{"compound": "tetragonal Sc3Au2Cu(110) surface", "space_group": "P4/mmm", "system": "thickness t = 11.7 Å", "method": "HSE12s", "remark": "doubtful: it includes the strain energy of another functional's geometry", "surface energy [J/m²]": 1.29}
{"compound": "Hg3STe2", "space_group": "Cmc21", "system": "(010) surface, 3.8 Å film", "method": "PET-OMAD-S (machine-learned potential)", "surface energy [J/m²]": 0.14}
{"compound": "cubic IrSn2(311) surface", "space_group": "Fm-3m", "system": "thickness t = 9.6 Å", "method": "HSE06 hybrid DFT", "remark": "doubtful: it includes the strain energy of another functional's geometry", "surface energy [J/m²]": 1.30}
{"compound": "LaScNi2Ga2", "space_group": "P-3m1", "system": "(10-10) surface, 11.0 Å film", "method": "GGA-PBEsol", "surface energy [J/m²]": 1.78}
{"compound": "rhombohedral NbMo6(0001) surface", "space_group": "R-3m", "system": "thickness t = 12.7 Å", "method": "MACE-MPA-0 (machine-learned potential)", "surface energy [J/m²]": 3.40}
{"compound": "Hf2Se3", "space_group": "P21/m", "system": "(100) surface, 12.7 Å film", "method": "GGA-PBEsol", "surface energy [J/m²]": 0.77}
{"compound": "tetragonal ScTiNi2(110) surface", "space_group": "P4/mmm", "system": "thickness t = 6.4 Å", "method": "MACE-MPA-0 (machine-learned potential)", "surface energy [J/m²]": 1.35}
{"compound": "orthorhombic InAlS2(010) surface", "space_group": "Ima2", "system": "thickness t = 4.5 Å", "method": "mBEEF", "remark": "doubtful: it includes the strain energy of another functional's geometry", "surface energy [J/m²]": 0.45}
{"compound": "orthorhombic ZrNiSi(100) surface", "space_group": "Imm2", "system": "thickness t = 5.9 Å", "method": "DFT-LDA", "remark": "doubtful: it includes the strain energy of another functional's geometry", "surface energy [J/m²]": 2.57}
{"compound": "orthorhombic PbCd4Te5(100) surface", "space_group": "Imm2", "system": "thickness t = 9.2 Å", "method": "PET-OMat-S (machine-learned potential)", "surface energy [J/m²]": 0.17}
{"compound": "Ag2In3", "space_group": "P4/mbm", "system": "(100) surface, 11.2 Å film", "method": "PET-OMat-S (machine-learned potential)", "surface energy [J/m²]": 0.44}
{"compound": "monoclinic Sc2MnFeCGe2(010) surface", "space_group": "Cm", "system": "thickness t = 9.2 Å", "method": "PET-OMat-S (machine-learned potential)", "surface energy [J/m²]": 1.85}
{"compound": "tetragonal Ta3Ni4(100) surface", "space_group": "I4/mmm", "system": "thickness t = 4.7 Å", "method": "r2SCAN meta-GGA", "surface energy [J/m²]": 3.17}
{"compound": "Ba2Au3", "space_group": "R-3m", "system": "(10-11) surface, 12.2 Å film", "method": "DFT-LDA", "remark": "doubtful: it includes the strain energy of another functional's geometry", "surface energy [J/m²]": 0.73}
{"compound": "monoclinic FePd3Au(001) surface", "space_group": "C2/c", "system": "thickness t = 4.5 Å", "method": "HSE06 hybrid DFT", "remark": "doubtful: it includes the strain energy of another functional's geometry", "surface energy [J/m²]": 1.18}
{"compound": "Pt2B", "space_group": "Pnnm", "system": "(010) surface, 5.6 Å film", "method": "r2SCAN+SOC", "surface energy [J/m²]": 2.07}
{"compound": "B3 LiCl(110) surface", "system": "thickness t = 11.5 Å", "method": "r2SCAN meta-GGA", "surface energy [J/m²]": 0.27}
{"compound": "orthorhombic SiC(010) surface", "space_group": "Amm2", "system": "thickness t = 9.4 Å", "method": "MACE-MPA-0 (machine-learned potential)", "surface energy [J/m²]": 1.90, "expt.": "SiC (hexagonal, P63mc): mean surface energy 3 J/m²"}
{"compound": "tetragonal PtPd3Ni4(100) surface", "space_group": "I4/mmm", "system": "thickness t = 5.7 Å", "method": "r2SCAN+rVV10", "remark": "doubtful: it includes the strain energy of another functional's geometry", "surface energy [J/m²]": 2.33}
{"compound": "monoclinic Ni3Cu4(100) surface", "space_group": "C2/m", "system": "thickness t = 12.3 Å", "method": "DFT-LDA", "remark": "doubtful: it includes the strain energy of another functional's geometry", "surface energy [J/m²]": 2.35}
{"compound": "YB", "space_group": "Cmcm", "system": "(100) surface, 7.0 Å film", "method": "r2SCAN+D3(BJ)", "surface energy [J/m²]": 1.91}
{"compound": "hexagonal Co(0001) surface", "space_group": "P6/mmm", "system": "thickness t = 4.0 Å", "method": "optPBE-vdW", "surface energy [J/m²]": 2.69, "expt.": "Co (phase not stated): mean surface energy 2.282 J/m² (high temperature, printed temperature unit doubtful)"}
{"compound": "orthorhombic Ru5Ir6Co(001) surface", "space_group": "Immm", "system": "thickness t = 5.7 Å", "method": "r2SCAN meta-GGA", "remark": "doubtful", "surface energy [J/m²]": 3.30}
{"compound": "Ta3Nb2VC6", "space_group": "C2/m", "system": "(010) surface, 4.7 Å film", "method": "r2SCAN+SOC", "remark": "doubtful: it includes the strain energy of another functional's geometry", "surface energy [J/m²]": 3.54}
{"compound": "tetragonal FeRhAl2(110) surface", "space_group": "P4/mmm", "system": "thickness t = 8.2 Å", "method": "r2SCAN meta-GGA", "surface energy [J/m²]": 1.86}
{"compound": "rhombohedral CdHg2Zn2Se5(11-20) surface", "space_group": "R3m", "system": "thickness t = 8.4 Å", "method": "r2SCAN meta-GGA", "surface energy [J/m²]": 0.24}
{"compound": "BeCdSSe", "space_group": "P3m1", "system": "(11-20) surface, 5.7 Å film", "method": "r2SCAN meta-GGA", "surface energy [J/m²]": 0.16}
{"compound": "trigonal Rb2AgCoCl6(10-10) surface", "space_group": "P-3m1", "system": "thickness t = 17.8 Å", "method": "HSE06 hybrid DFT", "surface energy [J/m²]": 0.10}
{"compound": "RuSb", "space_group": "Pnma", "system": "(010) surface, 3.8 Å film", "method": "HSE06 hybrid DFT", "remark": "doubtful: it includes the strain energy of another functional's geometry", "surface energy [J/m²]": 1.13}
{"compound": "SrMgGe3", "space_group": "Cmcm", "system": "(001) surface, 8.1 Å film", "method": "GGA-PBEsol", "surface energy [J/m²]": 0.72}
{"compound": "monoclinic In3GaPAs3(010) surface", "space_group": "Cm", "system": "thickness t = 8.4 Å", "method": "PET-OMat-S (machine-learned potential)", "surface energy [J/m²]": 0.47}
{"compound": "tetragonal CaNi2In2(100) surface", "space_group": "I4/mmm", "system": "thickness t = 8.6 Å", "method": "HSE06 hybrid DFT", "remark": "doubtful: it includes the strain energy of another functional's geometry", "surface energy [J/m²]": 0.92}